Computed values

1. single Nb adatom at a close-packed step of Al(100): r2SCAN+rVV10 (remark: the adatom is metastable, as it's lower once it enters or rearranges the surface; functionals disagree on its spin) nearest-neighbor Al distance at the step foot 2.65 Å, absolute Hirshfeld spin moment at the foot of the step 1.84 μ_B